First-principles data

1. nickel(IV) oxide, 2D sheet, parallel-stacked bilayer, O on top of Ni: rVV10 computed min. direct gap 1.265 eV